First-principles data

* loss of one H from BHOC(CH$_3$)(CHC(CH$_3$)(O))* to form BOC(CH$_3$)(CHC(CH$_3$)(O))* and H* on iridium (100): rev-vdW-DF2 (remark: this method missed its lab check; the saddle is mainly another motion than the bond's breaking) barrier height from the adsorbed reactant to the transition state 0.10 eV
* ferroelectric orthorhombic hafnium dioxide, In replacing Hf (In$_{\mathrm{Hf}}$), charge -2, spin 1/2, about C1 symmetry, nucleus: O with 3 Hf at 2.09 to 2.20 Å and 1 In at 2.41 Å, 2.41 Å from the atom with the most spin: DFT-HSE06 (remark: this charge is never the stable one; the electron may be partly the host's own) p-orbital spin population in the atom's PAW sphere 0.013 electrons